DFT results

At the DFT-PBEsol level, CuFrO2 in Cmcm shows a heat of formation of -0.99 eV/atom. According to rVV10, InGa3Se3S in Pm has a heat of formation of -0.56 eV/atom. At the DFT-PBEsol level, CoGe2Hf2 in P4/mbm shows a heat of formation of -0.65 eV/atom. According to optPBE-vdW, BaPt3 in R-3m (remark: doubtful: it includes the strain energy of another functional's geometry) has a heat of formation of -0.65 eV/atom. According to MACE-MPA-0 (machine-learned potential), ordered Ge3.5Si2.5C in R3m has a heat of formation of 0.31 eV/atom. According to SevenNet-l3i5 (machine-learned potential), Al8RhRu3 in Immm has a heat of formation of -0.75 eV/atom. According to DFT-PBEsol, cotunnite-type zirconia has a heat of formation of -3.50 eV/atom. When ZrO2 (monoclinic, P21/c) is measured, the formation enthalpy is -261.5 kcal/mol (298 K). According to MACE-MPA-0 (machine-learned potential), Cu7Sc3Zn2 in R-3m has a heat of formation of -0.22 eV/atom. At the DFT-r2SCAN level, FePd4Zr in F-43m shows a heat of formation of -0.22 eV/atom. At the DFT (LDA) level, Co2Ni7 in P-31m (remark: doubtful: it includes the strain energy of another functional's geometry) shows a heat of formation of 0.02 eV/atom. At the SOGGA level, ordered InP0.75As0.25 in P3m1 (remark: doubtful: it includes the strain energy of another functional's geometry) shows a heat of formation of -0.14 eV/atom. At the DFT (LDA) level, MoS8Ta2W in Pmm2 shows a heat of formation of -1.15 eV/atom. At the DFT-r2SCAN level, IrNiCuAg4 in Cm shows a heat of formation of 0.30 eV/atom. According to SevenNet-0 (machine-learned potential), GeTaY in P4/nmm has a heat of formation of -0.60 eV/atom. At the PET-OMat-S (machine-learned potential) level, fully lithiated graphite (C6Li) shows a heat of formation of -0.15 eV/atom. According to PET-OMat-S (machine-learned potential), Nb4Pt5 in I4/mmm has a heat of formation of -0.50 eV/atom.